Computed values

## YSc2InN4 [I4/mmm, tetragonal], +2% strain applied along the [110] axis
PBEsol on HSE06 bands + spin-orbit coupling results
remark: doubtful
electron mobility μe at 300 K averaged over directions normal to the stress axis: 166.8 cm²/Vs

## SnSi2Ge3 [I-4m2, tetragonal], +2% strain applied along the [001] axis
PBEsol on HSE06 bands + spin-orbit coupling results
remark: doubtful
electron mobility μe at 300 K averaged over directions normal to the stress axis: 494.9 cm²/Vs